According to hybrid DFT (HSE06), perovskite KMgF3 (Pm-3m) has a calculated band gap of 9.61 eV. When TeI (β, C2/m) is measured, the density is 5.56 g/cm³ (single crystal). At the optB86b-vdW level, rhombohedral tellurium monoiodide (R-3m, No. 166) shows a mass per unit volume of 5.80 g/cc and an energy relative to the most stable decomposition products of -1 meV per atom.